First-principles data

compound & symmetry & case & functional & DFT-RPBE adsorption energy E$_{ad}$ of molecularly adsorbed N$_{2}$ [eV] \\
\hline
intermetallic Li$_{4}$BaZn(010) & Pmmm & - & RPBE & -1.32 \\
La$_{4}$InTe$_{3}$ (lanthanum indium telluride) & Pm$\bar{3}$m & (100) slab & RPBE & -0.72 \\